- monoclinic Cu2SiS3 [Cc], +5.4% shear strain between [010] and [100]: HSE06 (remark: without LO-TO splitting) top zone-centre optical mode 575 cm⁻¹
- AlGa3PSb3 [Amm2, #38], using the Ga3AlPAs3 cell parameters: PET-OMat-S (machine-learned potential) (remark: without LO-TO splitting) top zone-centre optical mode 426 cm⁻¹
- Ba2O3Sr [Cmcm, #63], under 4.5 GPa pressure: r2SCAN (remark: without LO-TO splitting) top zone-centre optical mode 475 cm⁻¹
- AuSbSn2 [R-3m, #166], (0001) in-plane biaxial strain of +3%, no out-of-plane cell relaxation: PET-OMAD-S (machine-learned potential) (remark: without LO-TO splitting) top zone-centre optical mode 105 cm⁻¹
- Cl4F2Rb2Si [C2/m, #12]: r2SCAN (remark: without LO-TO splitting) top zone-centre optical mode 841 cm⁻¹
- LaTi2Zn [P4mm, #99]: PBEsol (remark: without LO-TO splitting) top zone-centre optical mode 264 cm⁻¹
- Cd3GaIn2P3Se3 [Cm, #8], under 3 GPa pressure: HISS+SOC (remark: without LO-TO splitting) top zone-centre optical mode 386 cm⁻¹
- HgLi2Se2SiTe2 [Fmm2, #42]: r2SCAN (remark: without LO-TO splitting) top zone-centre optical mode 403 cm⁻¹